Calculated properties

Calculations on a complex of a Na interstitial defect and Al incorporated on the Si sublattice (Na_i–Al_Si) in low quartz (SiO2) (charge -1, spin 1/2, about C1 symmetry, nucleus: O with 2 Si at 1.59 to 1.78 Å and 1 Na at 2.39 Å, 1.78 Å from the atom with the most spin) with r2SCAN on HSE06 geometries (remark: this charge is never the stable one) yield a quadrupole coupling eQVzz/h of ¹⁷O of -3.72 MHz and a net spin on the atom (in its Voronoi cell) of 0.131 electrons. Calculations on vanadium (V, which isn't a vacancy) on Hf's site in HfSiO4 [I41/amd] (charge 0, spin 1/2, about D2d symmetry, nucleus: O with 1 Si at 1.63 Å, 1 V at 2.05 Å and 1 Hf at 2.27 Å, 2.05 Å from the atom with the most spin, mean of 4 alike) with r2SCAN on HSE06 geometries (remark: the sign means little, as η is near 1) yield a quadrupole coupling eQVzz/h of ¹⁷O of -4.04 MHz. With r2SCAN on HSE06 geometries, we obtain for Ti on Hf's site next to Y on Hf's site in monoclinic HfO2 [P21/c] (charge 0, spin 1/2, about C1 symmetry, nucleus: O with 3 Hf at 2.16 to 2.19 Å and 1 O at 2.26 Å, with the most spin) (remark: a lower, rearranged state exists) a quadrupole coupling eQVzz/h of ¹⁷O of -9.37 MHz and a net spin on the atom (in its Voronoi cell) of 0.599 electrons. With r2SCAN on HSE06 geometries, we obtain for Au incorporated on the Ga sublattice (Au_Ga) in β-Ga2O3 (charge -1, spin 1/2, on the Ga site with 6 O at a mean 2.00 Å, about C1 symmetry, nucleus: O with 3 Ga at 1.85 to 2.08 Å and 1 Au at 2.17 Å, 2.17 Å from the atom with the most spin) a quadrupole coupling eQVzz/h of ¹⁷O of -1.80 MHz and a net spin on the atom (in its Voronoi cell) of 0.109 electrons. With r2SCAN on HSE06 geometries, we obtain for a complex of Zn incorporated on the Al sublattice and Y incorporated on the Al sublattice (Zn_Al–Y_Al) in corundum (Al2O3) (charge +2, spin 3/2, about C1 symmetry, nucleus: O with 3 Al at 1.87 to 2.01 Å, 4.75 Å from the atom with the most spin) (remark: the ground state is unsure) a quadrupole coupling eQVzz/h of ¹⁷O of -9.27 MHz and a net spin on the atom (in its Voronoi cell) of 0.566 electrons. Calculations on Li on Mg's site next to a vacancy of O in MgO [Fm-3m] (charge 0, spin 1/2, about C4v symmetry, nucleus: O with 6 Mg at 2.09 to 2.11 Å, 6.33 Å from the atom with the most spin, mean of 4 alike) with r2SCAN on HSE06 geometries yield a quadrupole coupling eQVzz/h of ¹⁷O of -0.07 MHz and a net spin on the atom (in its Voronoi cell) of 0.001 electrons. Calculations on Ir on Ti's site in rutile TiO2 [P42/mnm] (charge +1, spin 1, about D2h symmetry, nucleus: O with 1 Ir at 1.91 Å and 2 Ti at 2.04 to 2.05 Å, 1.91 Å from the atom with the most spin, mean of 2 alike) with r2SCAN on HSE06 geometries yield a quadrupole coupling eQVzz/h of ¹⁷O of -4.09 MHz and a net spin on the atom (in its Voronoi cell) of 0.184 electrons. Calculations on a complex of an O monovacancy and Ti incorporated on the Zr sublattice (V_O–Ti_Zr) in m-ZrO2 (charge -1, spin 1/2, on the O site with 3 Zr at a mean 2.09 Å, about C1 symmetry, nucleus: O with 2 Zr at 2.03 to 2.05 Å and 1 Ti at 2.06 Å, 2.06 Å from the atom with the most spin) with r2SCAN on HSE06 geometries yield a quadrupole coupling eQVzz/h of ¹⁷O of 0.48 MHz and a net spin on the atom (in its Voronoi cell) of 0.006 electrons. With HSE06, we obtain for Co incorporated on the Hf sublattice (Co_Hf) in HfZrO4 [Pc] (polar orthorhombic phase, Hf and Zr in alternate (001) planes, charge -2, spin 3/2, about C1 symmetry, nucleus: O with 1 Hf at 2.09 Å, 2 Zr at 2.11 to 2.19 Å and 1 Co at 2.26 Å, 2.26 Å from the atom with the most spin) (remark: the sign means little, as η is near 1) a quadrupole coupling eQVzz/h of ¹⁷O of 1.02 MHz and a field-gradient asymmetry η of 0.94. With r2SCAN on HSE06 geometries, we obtain for Cu on Y's site in cubic Y2O3 [Ia-3] (charge +2, spin 1, on the Y site with 6 O at a mean 2.28 Å, about C1 symmetry, nucleus: O with 3 Y at 2.30 to 2.36 Å, with the most spin, mean of 2 alike) (remark: a lower, rearranged state exists) a quadrupole coupling eQVzz/h of ¹⁷O of -14.1 MHz and a net spin on the atom (in its Voronoi cell) of 0.780 electrons. Calculations on Rh incorporated on the Sn sublattice (Rh_Sn) in rutile SnO2 (charge +1, spin 1, about D2h symmetry, nucleus: O with 1 Rh at 1.96 Å and 2 Sn at 2.10 to 2.13 Å, 1.96 Å from the atom with the most spin, mean of 4 alike) with DD-PBE0 on HSE06 geometries (remark: the sign means little, as η is near 1) yield a quadrupole coupling eQVzz/h of ¹⁷O of 5.36 MHz.